DFT results

| Formula | Space group | System | Theory | Remark | Result |
|---|---|---|---|---|---|
| hexagonal Pd2Ge | P-62m | r2SCAN structure | DFT-PBEsol | - | ρ₀λ product along a (constant mean free path approximation) 20.6 ×10⁻¹⁶ Ω m²; product of bulk resistivity and electron mean free path for current along c, with constant mean free path 13.3 ×10⁻¹⁶ Ω m²; constant-mean-free-path ρλ (harmonic mean over the three principal axes) 17.4 ×10⁻¹⁶ Ω m² |
| 3R-Ta2CS2 | R-3m | r2SCAN structure | r²SCAN + spin-orbit coupling | without dispersion, so weakly bound layers or chains may lie too far apart | ρ₀λ product along a (constant mean free path approximation) 13.7 ×10⁻¹⁶ Ω m²; product of bulk resistivity and electron mean free path for current along c, with constant mean free path 294 ×10⁻¹⁶ Ω m²; constant-mean-free-path ρλ (harmonic mean over the three principal axes) 20.0 ×10⁻¹⁶ Ω m² |
| Ta2AlC MAX phase | - | - | LAK | not checked against measurements | ρ₀λ product along a (constant mean free path approximation) 10.4 ×10⁻¹⁶ Ω m²; product of bulk resistivity and electron mean free path for current along c, with constant mean free path 48.5 ×10⁻¹⁶ Ω m²; orientation-averaged ρ₀λ figure of merit in the constant-mean-free-path approximation 14.1 ×10⁻¹⁶ Ω m² |
| Ru1 Y3 | Pnma, orthorhombic | r2SCAN-optimized geometry with lattice parameters c < a < b | LAK | - | ρ₀λ product along a (constant mean free path approximation) 47.8 ×10⁻¹⁶ Ω m²; resistivity–mean free path product for transport along b, constant-λ approximation 31.2 ×10⁻¹⁶ Ω m²; product of bulk resistivity and electron mean free path for current along c, with constant mean free path 34.0 ×10⁻¹⁶ Ω m²; constant-mean-free-path ρλ (harmonic mean over the three principal axes) 36.4 ×10⁻¹⁶ Ω m² |
| Nb1 Rh1 | Pmma, orthorhombic | relaxed using the r2SCAN functional, b the shortest axis and a the longest | DFT (r2SCAN) | - | ρ₀λ product along a (constant mean free path approximation) 11.6 ×10⁻¹⁶ Ω m²; resistivity–mean free path product for transport along b, constant-λ approximation 6.62 ×10⁻¹⁶ Ω m²; product of bulk resistivity and electron mean free path for current along c, with constant mean free path 7.55 ×10⁻¹⁶ Ω m²; constant-mean-free-path ρλ (harmonic mean over the three principal axes) 8.12 ×10⁻¹⁶ Ω m² |
| Ni1 P1 Rh1 | P4/nmm, tetragonal | at the r2SCAN equilibrium geometry | DFT-PBEsol | - | ρ₀λ product along a (constant mean free path approximation) 28.1 ×10⁻¹⁶ Ω m²; product of bulk resistivity and electron mean free path for current along c, with constant mean free path 35.3 ×10⁻¹⁶ Ω m²; constant-mean-free-path ρλ (harmonic mean over the three principal axes) 30.2 ×10⁻¹⁶ Ω m² |
| LuNi2Si2 | I4/mmm | - | DFT (r2SCAN) | not checked against measurements | ρ₀λ product along a (constant mean free path approximation) 11.5 ×10⁻¹⁶ Ω m²; product of bulk resistivity and electron mean free path for current along c, with constant mean free path 7.39 ×10⁻¹⁶ Ω m²; orientation-averaged ρ₀λ figure of merit in the constant-mean-free-path approximation 9.70 ×10⁻¹⁶ Ω m² |
| SrIrIn2 | Cmcm | r2SCAN structure, axes a < c < b | LAK | - | ρ₀λ product along a (constant mean free path approximation) 13.1 ×10⁻¹⁶ Ω m²; resistivity–mean free path product for transport along b, constant-λ approximation 36.1 ×10⁻¹⁶ Ω m²; product of bulk resistivity and electron mean free path for current along c, with constant mean free path 14.7 ×10⁻¹⁶ Ω m²; constant-mean-free-path ρλ (harmonic mean over the three principal axes) 17.5 ×10⁻¹⁶ Ω m² |